- monoclinic BiO2W (space group P2/c): r2SCAN density 11.00 g/cc, energy relative to the most stable decomposition products 567 meV/atom, cohesive energy of the solid 4.99 eV per atom, DOS(EF) 0.52 per eV per atom
- triclinic Li4O7Ta2 (space group P-1): r2SCAN density 6.23 g/cc, energy relative to the most stable decomposition products 30 meV/atom, cohesive energy of the solid 6.01 eV per atom
- orthorhombic B7C13Ca3 (space group Pmm2): PBEsol density 2.23 g/cc, energy relative to the most stable decomposition products 64 meV/atom, DOS(EF) 0.19 per eV per atom
- rhombohedral BLi3O (space group R-3m): r2SCAN density 1.77 g/cc, energy relative to the most stable decomposition products 32 meV/atom, cohesive energy of the solid 4.01 eV per atom, DOS(EF) 0.05 per eV per atom
- monoclinic BrClCsInO3Te (space group P21/c): r2SCAN density 4.54 g/cc, energy relative to the most stable decomposition products 30 meV/atom, cohesive energy of the solid 3.61 eV per atom
- cubic B6Be4O13 (space group I-43m): r2SCAN density 3.03 g/cc, energy relative to the most stable decomposition products 50 meV/atom, cohesive energy of the solid 6.56 eV per atom
- tetragonal Ir2SiY4Zr (space group I4/mcm): PBEsol density 7.80 g/cc, energy relative to the most stable decomposition products 108 meV/atom, DOS(EF) 0.98 per eV per atom
- Sr3CaMn2O8 (space group P4mm): r2SCAN+U density 5.13 g/cc, energy relative to the most stable decomposition products 14 meV/atom
- trigonal CoKNa2O8V2 (space group P-3m1): r2SCAN+rVV10 density 3.63 g/cc, energy relative to the most stable decomposition products 42 meV/atom, cohesive energy of the solid 5.17 eV per atom
- hexagonal N2TaY (space group P63/mmc): r2SCAN density 10.26 g/cc, energy relative to the most stable decomposition products 24 meV/atom, cohesive energy of the solid 7.05 eV per atom, DOS(EF) 0.02 per eV per atom
- hexagonal CuInPr (space group P-62m): r2SCAN density 7.74 g/cc, energy relative to the most stable decomposition products -3 meV/atom, DOS(EF) 0.61 per eV per atom
- Y5SbTe4 (space group I4/mmm): r2SCAN density 6.07 g/cc, energy relative to the most stable decomposition products 22 meV/atom, cohesive energy of the solid 4.74 eV per atom, DOS(EF) 0.56 per eV per atom